Calculated properties

triclinic KAuBr6 (No. 2), Sr_K center, 1 of 4 replaced by r²SCAN -> substitution energy E_sub -1.97 eV
tetragonal ScMnPt2 (No. 123), V_Mn^× center, simulation box of 32 atoms by GGA-PBEsol -> electronic DOS in a window of about ±0.4 eV centered on the Fermi energy 0.471 states/eV per atom, spin polarization near EF -69.41 %, total magnetic moment per cell 27.72 μB, maximum atom-resolved spin moment 3.829 μB
triclinic GaPO2S2 (No. 1), Cu_i^× center, simulation box of 36 atoms by LDA -> calculated energy gap between occupied and unoccupied states 0.000 eV
monoclinic La2NiPtO6 (No. 12), Cr_Ni center, 1 of 4 replaced by r²SCAN (remark: not the ground state; doubtful: the moment doesn't fit the electron count, so bands are partly filled on this k-mesh) -> total magnetic moment per cell 9.027 μB, maximum atom-resolved spin moment 2.645 μB
orthorhombic FePd3Cu(100) (No. 63), slab thickness = 5.8 Å by EAM (force field) -> surface energy per unit area 1.66 J m-2
cubic CuCdBi (No. 216) by GGA-PBEsol -> K0 72 GPa
monoclinic ZrSnS4 (No. 15) by GLLB-SC -> electron effective mass 0.67 m_0
MoIr8, slab model of the (100) surface, parent-cubic {110} orientation, with a thickness of about 8 Å by GGA-PBEsol -> lattice parameter a 3.834 Å, b-axis length 8.147 Å, average nearest-neighbor distance 2.602 Å, z_max − z_min of the atomic positions 6.573 Å